The band of the O-H stretch of OH bonded to Hf and Si (one mode per cell) at the reacting site after the step O-HfCl2(OH)* + H2O → O-HfCl(OH)2* + HCl (earlier: HfCl4 binds at O-H and loses Cl as HCl, then H2O replaces the grafted group's Cl with OH, releasing HCl) on Q³ α-cristobalite SiO2(101) surface (4.9 SiOH nm⁻²) (1.6 nm² cell) was studied in rev-vdW-DF2 (remark: the product may have lower forms), where its average length of the stretching bonds equals 0.978 Å.